Experimentally, CZr (Fm-3m) has a formation enthalpy of -202 kJ/mol (cubic, 298 K). At the PBEsol on rescaled r2SCAN geometries level, CZr (space group #225) shows an E_f of -0.93 eV/atom.
At the PBEsol on rescaled r2SCAN geometries level, a free-standing 0.88 nm thick (111) film of Rh (space group Fm-3m) (4 atomic layers) shows a Fermi-level DOS per atom of 1.61 states/(eV atom).
According to r2SCAN+rVV10//rev-vdW-DF2, Rh(CH2CHCH2)3(ads) → Rh(CH2CHCH2)2(ads) + CH2CHCH2(ads) on mixed-terminated (Al/Rh) RhAl(110) (remark: the same calculation in rev-vdW-DF2 missed its lab check; only an estimate, as no saddle converged) has an Ea from the adsorbed reactant of 0.84 eV and a TS energy vs. gas-phase reactant of -0.20 eV.
According to r2SCAN+rVV10, acetic acid adsorbed on fluorinated monoclinic HfO2(001), with 7.6 bridging F per nm² (molecularly adsorbed at 0.95 per nm²) (remark: not checked against measurements; one of several forms of this termination; the surface is metastable, as it has a lower form) has an adsorption energy (negative if bound) of -1.71 eV.
At the ωB97M-V without VV10//ωB97X-D3(BJ) level, gaseous PdH (name: palladium monohydride) shows a dipole moment of 2.39 D.
According to rev-vdW-DF2, the reaction Ru(CH2CHCHCH2)(PhEt)* → Ru(cyclo[C(CH2CH2)CHCHCHCHCH])(CH2CHCHCH2)* + H* on Ru(10-15) (PhEt: ethylbenzene) (remark: DFT didn't follow the whole path; further bonds break past the saddle) has a length of the breaking C-H bond in the transition state of 1.57 angstrom, a modulus of the imaginary harmonic frequency of the transition structure on a rigid slab of 876 cm^-1, a total net Bader charge of the adsorbed species in the TS geometry of -0.81 e and a ΔZPE‡ (forward) of -0.21 eV.
At the LDA level, tetragonal ZrO2 (P42/nmc) containing 12.5 at.% Ce (cation basis) aggregated on adjacent cation sites (Zr28Ce4O64 supercell, zero stress) shows a shortest pseudocubic lattice parameter of 5.073 angstrom, an intermediate pseudo-cubic cell parameter of 5.073 angstrom and a longest edge of the pseudocubic cell of 5.145 angstrom.
According to LAK with a full core hole on r2SCAN geometries, an O atom (neighbours Ga at 1.83 Å (which has 5 O), Zn at 1.95 Å (4 O), In at 2.06 Å (6 O)) in a-InGaZnO (In:Ga:Zn = 1:1:4) (quenched structure 3, no defects, broadening of 1 eV, energy axis shifted so the ZnO peak matches experiment) (remark: such values missed their lab check; a learned potential made the glass) has an oxygen K-edge XAS onset (0.25 Mb cross-section threshold) of 532.11 eV, a centroid energy of the O K-edge absorption spectrum between 528 and 548 eV of 538.96 eV, an energy of the 1st of 3 peaks in the oxygen K-edge X-ray absorption spectrum of 533.8 eV, an energy of the 2nd of 3 maxima in the oxygen K-edge X-ray absorption spectrum of 540.1 eV and an O K-edge photoabsorption peak location (no. 3 of 3) of 545.5 eV.